formula; symmetry; method; remark; structural energy difference relative to the R3m form [meV atom⁻¹]
wurtzite magnesium telluride; -; DFT (PBEsol); -; -0.84
orthorhombic Te2Se; No. 63; r2SCAN+D3(BJ); doubtful; 39.05
trigonal ZnCdTe2; No. 156; hybrid DFT (HSE06); doubtful: it includes the strain energy of another functional's geometry; 4.10
monoclinic indium monoselenide; No. 12; DFT-LDA; doubtful: it includes the strain energy of another functional's geometry; 11.14
tetragonal ZnMgS2; No. 115; RPA@r2SCAN; -; 0.85
rock-salt germanium carbide; -; PET-MAD-S 1.6 (machine-learned potential); -; 917.3
tetragonal AlGaP2; No. 115; DFT (r2SCAN); -; 1.05
GaS; R-3m; HSE06+D3(BJ); doubtful: it includes the strain energy of another functional's geometry; 6.22
Zr2GaC; P63/mmc; HISS; doubtful: it includes the strain energy of another functional's geometry; -37.77
cubic nickel(II) sulfide; No. 216; PET-OMAD-S (machine-learned potential); -; 42.27
rhombohedral GaTa2C; No. 166; RPA@r2SCAN; -; 96.93
CuAu-ordered AlGaN2; No. 115; PET-MAD-S 1.6+D3(BJ) (machine-learned potential); -; -0.87